We ran r2SCAN meta-GGA on WSiO$_4$ (I4$_1$md) (Imm2 order) and found that its volume is 9.5 Å³ per atom.
When Hf2Nb2Si3 (C2/m) is calculated with r2SCAN meta-GGA, the volume is 17.6 Å³ per atom.
We ran vdW-DF on BaBiCuS$_3$ (Cmcm) and found that its hole mass (harmonic mean over directions) is 2.422 m_e.
We ran r2SCAN meta-GGA on Sc$_2$CoAs (Amm2) (-2.4% biaxial strain in the (010) plane) and found that its lattice constant a is 3.792 Å, its lattice constant b is 3.693 Å, its lattice constant c is 9.683 Å, its density is 5.482 g/cm³, its mean distance to the nearest neighbour is 2.545 Å and its shortest distance from As to its first shell of neighbours is 2.429 Å.
We ran optPBE-vdW on Co2Cu5Ni5 (C2/m) (on the lattice of Co2Pt5Ni5) and found that its density of states within about 0.4 eV of the Fermi level is 1.290 states/eV per atom, its spin polarisation near the Fermi level is -57.92 % and its largest spin moment on one atom is 1.828 μB.
We ran DFT (PBEsol) on TiVO4 (Pmc21) (+0.75% biaxial strain in the (001) plane) and found that its longest distance from V to its first shell of neighbours is 1.948 Å and its strain normal to the (001) plane is -0.418 %.
We ran SevenNet-l3i5+D3(BJ) (machine-learned potential) on strontium aluminate (P2$_1$/m) and found that its energy of formation is -3.09 eV per atom. In experiments on SrAl2O4 (P21), the formation enthalpy is -2338.9 kJ/mol (298 K).
We ran DFT (PBEsol) on MnGaGe (P4/nmm) (no spin) and found that its density of states within about 0.4 eV of the Fermi level is 0.960 states/eV per atom and its energy relative to the ferromagnetic start is 155.2 meV per Mn atom.